{"formula": "an O vacancy with added 2 F near the interface of amorphous SiO2 on amorphous InGaZnO4", "case": "0.7 Å into the amorphous InGaZnO4 from interface 2", "xc": "HSE06 hybrid DFT", "remark": "one site in one model; a lower structure may be missing; includes a wider rearrangement of the stack; not checked against measurements", "energy gained by binding 2 separate interstitial F atoms from 3.8 Å into a-SiO2 (positive if bound), E_F at the top of the a-InGaZnO4 valence band [eV]": 0.69}